DFT results

According to LDA, wurtzite-type GaN (at zero stress) (remark: not checked against measurements) has a longitudinal acoustic velocity along c (open circuit) of 8.14 km s⁻¹.
According to r²SCAN+rVV10, InMe3 adsorbed on bare rutile TiO2(110) (0.87 intact molecules per nm²) (remark: at best metastable, as a reacted form is lower in r2SCAN+rVV10) has a Bader charge on the adsorbate (net, positive for electron loss) of 0.04 e and an E_vac(after adsorption) − E_vac(before adsorption) of -0.01 eV.
At the B2GP-PLYP-D3(BJ)//ωB97X-D3(BJ) level, the dissociation of FeBr(CO)₄ into Fe(CO)₄ and Br in the gas phase (remark: not checked against measurements; a ground state's spin is unsure; spin-contaminated) shows a BDE at 0 K of 2.75 eV.
According to r²SCAN+rVV10, one He atom on free-standing monolayer 1H-MoS2 with two S vacancies, one in each face and as close as they can be (remark: r2SCAN+rVV10 missed its lab check on the few such cases measured) has an E_ads (physisorption, negative = bound) of -0.021 eV.